We ran DFT-PBEsol on a free-standing 2D crystal of WMoTe$_3$S (remark: doubtful: it includes the strain energy of another functional's geometry) and found that its energy of mixing from WMoS4 and WMoTe4 as such sheets is 21.46 meV/atom.